Al3AsP2 (P3m1) | PBEsol | bulk modulus 82 GPa
DyY (R-3m) | PET-OMat-S (machine-learned potential) | bulk modulus 37 GPa
IrCu2Al (Cmmm) | SevenNet-l3i5 (machine-learned potential) | bulk modulus 185 GPa
Lu3InN4 (I4/mmm) | PBEsol | bulk modulus 181 GPa